Calculated properties

Formula  Symmetry  Case  Theory  Remark  Result
Sb2Si3O9  P63/m  -  r2SCAN+rVV10  -  theoretical difference between the minimum direct gap and the fundamental band gap of the freestanding monolayer 0.00 eV; single-layer E_vac − E_VBM (E_vac − EF for a metal) 6.66 eV; ΔE_vac across an isolated layer 0.00 eV; theoretical bandgap difference ΔEg (isolated layer minus bulk crystal) 0.82 eV; 2D magnetization M2D of a freestanding layer 0 μB per nm²
SrLaFeSnO6  Pc, monoclinic  neutral O vacancy  r2SCAN+U  -  change in total cell magnetization due to one vacancy 0.00 μ_B
IrO3  R-3c  neutral O vacancy, O-rich  DFT-r2SCAN  -  defect formation enthalpy ΔHf 1.93 eV
Ba2Gd2O5  P4mm, tetragonal  (1 0 1) face  DFT-r2SCAN  may be polar  surface energy per unit area 0.75 J m-2